DFT results

Crystal  Symmetry  System  Method  Remark  Result
gaseous TeO2F2  -  name: difluorodioxotellurium  ωB97M-V//ωB97X-D3(BJ)  -  cation relaxation energy (E$_{relaxed}$ − E$_{neutral}$ geometry) -0.60 eV; anion relaxation energy (E$_{relaxed}$ − E$_{neutral}$ geometry) -1.24 eV
BPSG with an atomic ratio B:P:Si = 3:2:14 (modeled as Si$_{28}$B$_{6}$P$_{4}$O$_{75}$)  -  reaction B-O + HCl → B-Cl + H-O of one molecule with one B-O bond, for one 1.36 Å bond taken as typical, with O (linking 1 B and 1 Si at 137°) displaced from the attacked B (3-fold coordinated by O)  r2SCAN on r2SCAN+rVV10 geometries  the same calculation in r2SCAN+rVV10 missed its lab check on reaction energies; the glass is a bond-switching model; the attacked bond doesn't fully break  energy change on reaction, starting from the free gas and the gas-free glass (negative when favoured) 0.61 eV
a-In–Ga–Zn–O with cation ratio In:Ga:Zn = 2:2:1  -  O atom (bonded to 1 In, 1 Ga and 1 Zn; 3.36 Å from the defect) at interstitial H (charge +1; as a hydroxyl; nearest metals Ga at 2.3 Å, Ga at 2.5 Å, Ga at 2.6 Å, In at 2.7 Å and In at 3.5 Å)  r2SCAN  such values missed their lab check; a learned potential made the glass; includes a lasting rearrangement of the glass  ¹⁷O quadrupolar coupling constant C_Q 5.82 MHz; quadrupole asymmetry parameter η 0.40
wurtzite GaN  P63mc  S on N's site next to interstitial N, charge 0, Cs symmetry  RPBE at r2SCAN's lattice  -  bond length r(N–S) in the defect centre 1.657 Å
SiH2(NEt2)2 adsorbed on fluorinated α-Al2O3(0001), with 15.3 bridging F per nm²  -  coverage 0.73 per nm², intact  r2SCAN+rVV10  -  slab deformation energy 0.00 eV; adsorbate deformation energy 0.01 eV; adsorbate-surface interaction energy relative to the deformed fragments -0.55 eV; nonlocal vdW term of the adsorption energy -0.46 eV
a-In–Ga–Zn–O with cation ratio In:Ga:Zn = 2:1:1  -  In atom (bonded to 5 O and 1 H; to 6 O without the defect; 1.98 Å from the defect) at an O vacancy holding one H (charge -1; as H on metal; the missing O was bonded to 2 In and 2 Zn; nearest metals Zn at 1.5 Å, In at 2.1 Å, In at 2.2 Å, Zn at 2.4 Å and In at 3.4 Å)  LAK on r2SCAN geometries  such values missed their lab check, which had only other elements; a learned potential made the glass; it may ionize in a larger cell; metals trap two of the electrons, and in HSE06 such forms are almost never as stable as charge +1  ¹¹⁵In quadrupolar coupling constant C_Q -125 MHz
single Cu atom on freestanding 1H-TaS$_{2}$ monolayer with one S vacancy in the top S layer  -  landing site for approach from below  rev-vdW-DF2  the same calculation in r2SCAN+rVV10 missed its lab check  height above the mid-plane of the sheet -2.01 Å
Cp–SiH bond scission in adsorbed cyclo[CH(SiH)CHCHCHCH] on Ni-terminated δ-Ni$_{2}$Si(100) (both fragments adsorbed, axes b < a < c)  -  -  r2SCAN+rVV10//rev-vdW-DF2  not checked against measurements  Δ$_{r}$E for separately adsorbed species 0.22 eV
a-In–Ga–Zn–O with cation ratio In:Ga:Zn = 1:1:2  -  O atom (neighbours Ga at 1.87 Å (which has 4 O), Zn at 1.99 Å (4 O), In at 2.09 Å (4 O), Zn at 2.28 Å (5 O); 3.78 Å from the defect) at an O vacancy holding one H (charge 0; as H on metal; the missing O was bonded to 2 In and 2 Zn; nearest metals In at 1.9 Å, Zn at 2.0 Å, Zn at 2.2 Å, In at 2.7 Å and Zn at 3.5 Å)  HSE06 on r2SCAN geometries  not checked against measurements; a learned potential made the glass; this form is never the stable one in HSE06  ¹⁷O Fermi contact term -41.9 MHz; ¹⁷O hyperfine principal value (smallest in magnitude) -32.0 MHz; oxygen-17 principal hyperfine parameter A of intermediate magnitude -32.3 MHz; ¹⁷O HFC tensor principal value of greatest magnitude -61.4 MHz
aqueous oxidation of the Si-H bond of Si-H at a corner of a ten-atom cage cut from silicon and capped with H, as on a (111) face (a cluster model of silicon) by H2O2  -  3 extra explicit H2O, [etchant] = 1 M, multistep oxidation pathway  ωB97M-V/SMD//B3LYP-D4  this method missed its lab check  E$_{elec}$(RC) rel. to isolated reactants -22.9 kJ/mol; ΔE$_{el}$(separated reactants → TS1, Si–O formation + 2 H transfers) 53.7 kJ/mol; electronic energy of the adduct intermediate relative to the separated reactants 52.1 kJ/mol; electronic energy of the second transition state relative to the separated reactants (H-O forms, Si-H breaks and O-O breaks) 97.6 kJ/mol; electronic energy of the exit-channel complex relative to the separated-reactant asymptote -438.3 kJ/mol
α-quartz O$_{2}$Si  -  O vacancy (V$_{O}$), charge +2, atom: Si with 3 O at 1.54 to 1.56 Å, 2.2 Å from the defect  HSE06 ΔSCF on r2SCAN geometries  such values missed their lab check; the frozen core may make Si's shifts 10 to 20% too large  binding-energy shift of the Si 2p photoemission peak from its position in the defect-free material 3.20 eV
amorphous HfO$_{2}$ surface with an OH density of 6.7 nm⁻²  -  reaction O-H* + HfI4 → O-HfI3* + HI, cell footprint 1.19 nm²  ωB97M-V//r2SCAN+rVV10  not checked against measurements; one patch of a glass that a learned potential made  reaction energy from the separated reactants to the adsorbed products -2.70 eV; energy of the separated products relative to the separated reactants -2.11 eV; desorption energy of the gaseous by-product 0.59 eV
pristine Ru(0001)  -  reaction C6H9* + H2 → hexyne + H* at a full inhibitor layer of 3-hexyne (bound by hexyne → C6H9* + ½ H2; 3.2 per nm²), cell footprint 1.57 nm²  optB88-vdW//r2SCAN+rVV10  r2SCAN+rVV10 missed its lab check on layers' densities and losses; a barrierless path may exist; a higher saddle may lie on the way  transition-state energy referenced to the reactants at infinite separation -0.20 eV; largest barrier from a minimum on the path itself 0.44 eV
MoO$_{2}$Cl$_{2}$ on the bare palladium (111) surface  -  molecular adsorbate, areal density 0.95 nm⁻²  r2SCAN+rVV10  at best metastable, as a reacted form is lower in r2SCAN+rVV10  net Bader charge of the adsorbate -0.27 e; work function shift upon adsorption 0.49 eV
a 6-atom Pt cluster on bare cubic TaN(100), distorted  -  lowest flat-lying form  PBEsol  a soft, vacancy-free slab, unlike the real crystal  minimum Pt–Pt distance within the cluster 2.56 Å; closest contact with a surface Ta atom 2.55 Å; net Bader charge of the cluster -3.19 e; sum of the Hirshfeld spin moments of the cluster atoms 0.0 μB; adhesion energy from a single-point free-cluster reference at the supported geometry (positive if bound) 18.52 eV
Σ57 (871)[-111] symmetric tilt grain boundary in fcc Ir  -  -  PBEsol + Landauer transport  the same calculation in r2SCAN missed its lab check  specific resistance 0.361 fΩ m²; mean electron reflection probability 42.3 %; Landauer conductance per unit area 1.171 ×10¹⁵ S/m²
amorphous InGaZnO$_{4}$ quenched at 3 K/ps  -  O atom (bonded to 3 In and 1 Ga at 1.92 to 2.28 Å), sample 8, generated by quenching, no defect introduced  r2SCAN with semicore states  such values missed their lab check; a learned potential made the glass  ¹⁷O quadrupolar coupling constant C_Q -1.67 MHz
gas-phase reaction cyclo[C(CH(CH3)2)CH2CH2CH(CH3)CH2CH] → cyclo[C(CH(CH3)2)CHCH2CH(CH3)CHCH] + H2  -  -  optB88-vdW//PBE0-D3(BJ)  the same calculation in ωB97M-V missed its lab check on main-group barriers  Eyring activation enthalpy at 298 K (single step) 220.9 kJ/mol
an isolated pair of neutral Mn and Co atoms  -  lowest electronic state found, classical scattering by the repulsive part of the potential, Co striking Mn at rest, by laboratory energy  scalar-relativistic r2SCAN  not checked against measurements  cross-section for nuclear stopping at an energy of 207 eV 304 eV Å²; cross-section for nuclear stopping at an energy of 622 eV 576 eV Å²; cross-section for nuclear stopping at an energy of 2073 eV 1050 eV Å²; cross-section for nuclear stopping at an energy of 6218 eV 1680 eV Å²
Ti  P63/mmc  N migration by the interstitial mechanism, in the fastest direction, along [001], under 1 bar of N2, as if the solution stayed dilute and no compound formed  r2SCAN+rVV10 + harmonic transition-state theory on rescaled r2SCAN geometries and vibrations  the same calculation in r2SCAN missed its lab check on diffusivities; beyond the dilute limit, so only a formal value  log₁₀ of the permeability Φ (atoms m⁻¹ s⁻¹) at 100 °C 43.6; log₁₀ of the permeability Φ (atoms m⁻¹ s⁻¹) at 400 °C 32.3; log₁₀ of the permeability Φ (atoms m⁻¹ s⁻¹) at 800 °C 27.2
β-N$_{4}$Si$_{3}$  P6$_{3}$/m  Mn-for-Si substitution (Mn$_{Si}$), charge -1, spin 2, about Cs symmetry, nucleus: Si with 4 N at 1.69 to 1.74 Å, 3.04 Å from the atom with the most spin  r2SCAN on HSE06 geometries  the isotropic part lacks core polarization  A$_{iso}$(²⁹Si) -6.37 MHz; ²⁹Si anisotropic hyperfine parameter b (with A∥ = a + 2b) -0.65 MHz
Si  -  Li interstitial (Li$_{i}$), charge state +1, free-carrier scattering neglected, defect concentration 1 × 10²⁰ cm⁻³  r2SCAN + T-matrix and Boltzmann transport  this method missed its lab check on dopants that give free carriers  lattice thermal conductivity κ$_{L}$ at 300 K with the defect modeled as a massless force-constant perturbation 139 W/(m·K)
gas-phase dissociation HtBu-amd → (CH3)3CNHC(CH2)NC(CH3)3 + H  -  parent molecule: N,N'-di-tert-butylacetamidine  ωB97M-V//ωB97X-D3(BJ)  not checked against measurements  bond dissociation energy D_0 4.09 eV
substitutional W on the Rh site 0.5 Å below the Si-terminated (011) surface of MnP-type RhSi  -  c > a > b cell setting  BEEF-vdW on rescaled rev-vdW-DF2 geometries  the same calculation in rev-vdW-DF2 missed its lab check on pure metals  reaction energy ΔE for host + W(s) → W-substituted host + Rh(s) 2.85 eV; segregation energy ΔE$_{seg}$ referenced to a like site 3.3 Å beneath the surface (negative values favour this site) 0.48 eV
one Zn atom on free-standing pristine monolayer 1T-TiS2  -  -  rev-vdW-DF2 on r2SCAN+rVV10 geometries  not checked against measurements  cross-layer diffusion barrier starting at the landing site 2.13 eV
SiH2(NEt2)2 adsorbed on Mo(110), with half a layer of O in threefold hollows (2×1)  -  coverage 0.55 per nm², reacted: split into SiC8H21N2 (on O) and H (on Mo), 1 Si-H bond opened  vdW-DF2  not checked against measurements; other products may be lower  energy change on reactive adsorption of the gas-phase molecule (negative if exothermic) -1.63 eV
wurtzite AlN with La on 4.17% of the cation sites  -  stress-free, one quasi-random Al46La2N48 cell, uniform polarization reversal through the layered hexagonal structure  r2SCAN+rVV10  -  transition-state volume per cation 20.34 Å3; ratio of lattice constants c/a at the transition state 1.277; calculated bandgap energy (at the transition state) 3.38 eV
hydrolytic P–O bond scission of PH(O)(OCH$_{2}$CH$_{3}$)-OCH$_{2}$CH$_{3}$ by H$_{3}$O⁺ in aqueous acid  -  explicit solvation by 3 further H2O, 1 mol dm⁻³ etchant, by an associative mechanism  LC-ωPBE-D3(BJ)/SMD//B3LYP-D4  this method missed its lab check; a lower path may exist; probably too high, as the hydronium must stay beside the bond  ΔG‡ at 25 °C (maximum rise in G from the reactants or any prior minimum) 125.6 kJ/mol; base-10 logarithm of the per-bond Eyring rate in s⁻¹ at 25 °C and an etchant concentration of 1 mol L⁻¹ -9.2
gas-phase reaction InF3(NH2Me) → InF3 + MeNH2  -  -  a collision-limit estimate on ωB97M-V//PBE0-D3(BJ)  not checked against measurements  log10 of an upper bound on the high-pressure rate constant in s⁻¹ at 200 °C 0.7; log10 of an upper bound on the high-pressure rate constant in s⁻¹ at 300 °C 3.6; log10 of an upper bound on the high-pressure rate constant in s⁻¹ at 400 °C 5.7
the gas-phase dissociation MoCpMe2⁻ → MoMe2 + Cp⁻  -  -  ωB97M-V//ωB97X-D3(BJ)  not checked against measurements; a ground state's spin is unsure  D(0 K) 2.43 eV
coherently strained Ir on Cu(111)  -  coverage of 1 monolayer  r2SCAN+rVV10  -  electronic work function (EWF) 5.84 eV; shortest distance between the first layer and substrate Cu atoms 2.64 Å; Bader charge per atom in the first layer -0.17 e; layer-resolved Hirshfeld spin moment per atom of the top layer, absolute value 0.00 μB; first moment of the top layer's d-projected DOS relative to E$_{F}$ -2.49 eV
electron-induced dipolar dissociation of gaseous IrCl3Br into Cl⁻ and IrCl2Br⁺  -  -  B2GP-PLYP-D3(BJ)//ωB97X-D3(BJ)  not checked against measurements; a ground state's spin is unsure  thermochemical threshold at 0 K 7.99 eV